DFT results

Calculations on the reaction N-H* + PH2(tBu) → N-PH(tBu)* + H2 (PH2(tBu) = (tert-butyl)phosphine) on non-crystalline Si$_{3}$N$_{4}$ with 4.3 surface NH$_{2}$ and 4.3 surface NH per square nanometer (A = 1.16 nm² per cell) with r2SCAN+rVV10 (remark: this method missed its lab check on barriers; its edge-sharing tetrahedra may be unusually reactive; one patch of a glass that a learned potential made; the slab has a lower form) yield an activation barrier (from the adsorbed state) of 2.36 eV and a transition-state energy (relative to the separated reactants) of 1.83 eV.
Calculations on the etch step (*Si)SiBr3 + HF(g) + H2O(g) → *SiH + H2O(g) + SiBr3F(g) (HF breaking the last Si-Si back bond, with H2O as the proton's relay) on Si(111) capped by a monolayer of H, one on each topmost Si (surface area of 1.15 nm² per cell) with ωB97M-V//r2SCAN+rVV10 (remark: r2SCAN+rVV10 missed its lab check on barriers; a higher saddle may lie on the way; the saddle covers only a later part of the step) yield an activation barrier (from the adsorbed state) of 2.19 eV and a transition-state energy (relative to the separated reactants) of 1.48 eV.
Calculations on the reaction HexSH → C6H13S* + H* (by S-H scission; HexSH = hexanethiol) on amorphous Al$_{2}$O$_{3}$ surface with an OH density of 7.2 nm⁻² (A = 1.11 nm² per cell) with r2SCAN+rVV10 (remark: this method missed its lab check on barriers; crowded by its periodic images; one patch of a glass that a learned potential made; the slab has a lower form) yield an activation barrier (from the adsorbed state) of 0.79 eV.
With rev-vdW-DF2//r2SCAN+rVV10, we obtain for the reaction Ge-H* + BCl3 → Ge-Cl* + BHCl2 on 2×1 reconstruction of the Si$_{0.5}$Ge$_{0.5}$ (100) surface terminated with one hydrogen per dimerized atom (A = 1.22 nm² per cell) (remark: r2SCAN+rVV10 missed its lab check on barriers; one random arrangement of the alloy) an activation barrier (from the adsorbed state) of 0.38 eV and a transition-state energy (relative to the separated reactants) of 0.11 eV.
Calculations on the etch step (*O)3SiF + CF4(g) → (*O)2SiF2 + *OCF3 (CF4 breaking the Si-O back bond) on α-cristobalite SiO$_{2}$(101) with a surface F concentration of 4.9 × 10¹⁴ atoms/cm² (simulation cell of 1.63 nm²) with HSE06-D3(BJ)//r2SCAN+rVV10 (remark: r2SCAN+rVV10 missed its lab check on barriers) yield an activation barrier (from the adsorbed state) of 3.70 eV, a transition-state energy (relative to the separated reactants) of 3.56 eV, a reverse barrier of 2.92 eV and an overall barrier (largest rise from any state to a later one) of 3.70 eV.